Simulation summary

the gas-phase reaction CrO → Cr + O by a collision-limit estimate on ωB97M(2)//PBE0-D3(BJ) (remark: not checked against measurements) → log₁₀ of the upper-bound high-pressure-limit rate coefficient in s⁻¹ at 200 °C -36.5, log₁₀ of the upper-bound high-pressure-limit rate coefficient in s⁻¹ at 300 °C -27.5, log₁₀ of the upper-bound high-pressure-limit rate coefficient in s⁻¹ at 400 °C -21.2
SiO2 (silicon(IV) oxide) [P3_121, trigonal], α-quartz prototype, biaxial tensile loading, εxx = εyy, σzz = 0, z ⊥ (11-20) by HSE06 on r2SCAN geometries (remark: past the first instability in r2SCAN; on a coarse k-mesh that may miss the band edges) → band-gap energy at the highest point of the r2SCAN stress–strain curve 2.79 eV
gaseous AlCl3(NCMe), name: (acetonitrile)trichloroaluminium by r2SCAN-D4//ωB97X-D3(BJ) (remark: not checked against measurements) → ionisation energy (vertical) 9.81 eV, first adiabatic ionization energy 9.60 eV, vertical EA 0.19 eV, EA_ad 1.39 eV, vertical detachment energy of the anion 2.98 eV
polar orthorhombic (Pca21) HfO2 with Gd on 3.12% of the cation sites and Ta on 3.12% of the cation sites, stress-free, one quasi-random Hf30GdTaO64 cell, single domain, axis 1 the long one and 3 along the polarization as counted from fluorite by HSE (remark: not checked against measurements) → elastic stiffness constant C44 98 GPa, elastic stiffness constant C55 89 GPa, elastic stiffness constant C66 133 GPa